Simulation summary

At the r²SCAN level, rhombohedral Gd2Al3Si (R-3m) shows a net magnetic moment of 0.00 μB per atom.

At the r2SCAN+rVV10 level, NaOH·4H2O (Amm2) shows a net magnetic moment of 0.00 μB per atom.

At the r²SCAN level, Ruddlesden-Popper Sr3Cr2O7 (I4/mmm) shows a net magnetic moment of 0.00 μB per atom.

According to GGA-PBE, Ca4N5 (Pbam) has a net magnetic moment of 0.00 μB per atom.

According to r2SCAN+D4, triclinic C4H4N2Br2 (P-1) has a net magnetic moment of 0.00 μB per atom.

At the r²SCAN level, tetragonal Li3Pt2Cu3Au4 (P4/mmm) shows a net magnetic moment of 0.00 μB per atom.

At the HSEsol level, tetragonal RbMgAs (P4/nmm) shows a net magnetic moment of 0.00 μB per atom.

According to r²SCAN, monoclinic Ni3SnP6 (C2/c) has a net magnetic moment of 0.00 μB per atom.